{"formula": "Hf3TaS7Se", "sg": "P3m1", "case": "neutral missing S atom (site 4 of 7), 36-atom simulation cell", "xc": "r2SCAN+D3(BJ)", "electronic DOS in a window of about ±0.4 eV centered on the Fermi energy [states/eV per atom]": 0.202}